[r2SCAN+rVV10] C₃H₃O₃F₄ [C2/c, #15]: formation energy = -1.27 eV/atom
[r2SCAN+U] Mn₂Sr₃O₈ [R3̄m, #166]: formation energy = -2.44 eV/atom
[r2SCAN] Ti₄SiC₂As [P6̄m2, #187]: formation energy = -0.93 eV/atom
[r2SCAN] MoLaB₃ [P2₁/m, #11]: formation energy = -0.45 eV/atom
[r2SCAN] Ga₂Y₂Te [R3̄m, #166]: formation energy = -1.16 eV/atom
[r2SCAN] Hf4BiSbP2 [P-6m2]: formation energy = -1.01 eV/atom
[r2SCAN+rVV10] C₁₆H₁₈N₄O₄ [P1̄, #2]: formation energy = -0.22 eV/atom
[r2SCAN] Al₄CoMg [Pmma, #51]: formation energy = -0.23 eV/atom
[r2SCAN] Ga₃Ru₄V [I4/mmm, #139]: formation energy = -0.45 eV/atom
[r2SCAN+rVV10] AuTeI3 [P1]: formation energy = -0.02 eV/atom
[r2SCAN] ZnY₃Ge₂ [Pnma, #62]: formation energy = -0.83 eV/atom
[r2SCAN] Zr₂HfP [Cmcm, #63]: formation energy = -0.87 eV/atom
[r2SCAN+rVV10] Nb₃PoBr₇ [P3m1, #156]: formation energy = -1.02 eV/atom
[r2SCAN+U] V₂HfSr₃O₉ [C2, #5]: formation energy = -3.19 eV/atom
[r2SCAN+U+rVV10] MoLi₂Br₆ [R3̄, #148]: formation energy = -1.14 eV/atom
[r2SCAN+rVV10] (SeCl3)(AsF6) [P21/c]: formation energy = -1.68 eV/atom
[r2SCAN+rVV10] Fr₂H₂Se [C2/c, #15]: formation energy = -0.76 eV/atom
[r2SCAN] ZnNi₂Nb [P4/mmm, #123]: formation energy = -0.22 eV/atom
[r2SCAN] MnNdSi [P4/nmm, #129]: formation energy = -0.62 eV/atom
[r2SCAN] 1H-AlCaSi: formation energy = -0.45 eV/atom
[r2SCAN] V₂PuRb₃O₈ [P3̄m1, #164]: formation energy = -2.71 eV/atom
[r2SCAN+rVV10] C12H19BiN2O4S [Pc]: formation energy = -0.28 eV/atom
[r2SCAN] Am₃YN₄ [Cmmm, #65]: formation energy = -1.45 eV/atom
[r2SCAN+rVV10] Pu₂YTl₃Te₆ [C2/m, #12]: formation energy = -1.11 eV/atom
[r2SCAN] YMg9Zn2 [I41/amd]: formation energy = -0.06 eV/atom
[r2SCAN] RhLaBN [P4/nmm, #129]: formation energy = -1.25 eV/atom
[r2SCAN] KGaSe₂O₈ [C2/m, #12]: formation energy = -1.23 eV/atom
[r2SCAN+rVV10] FeV2Se5 [Cmcm]: formation energy = -0.71 eV/atom
[r2SCAN+rVV10] Cs₅P₂Br₂ [Cmce, #64]: formation energy = -1.19 eV/atom
[r2SCAN+U] orthorhombic rubidium ferrite: formation energy = -1.78 eV/atom
[r2SCAN] TaTi₂Si₆ [C222, #21]: formation energy = -0.51 eV/atom
[r2SCAN+U+rVV10] FeMnRb₂Cl₆ [Immm, #71]: formation energy = -1.80 eV/atom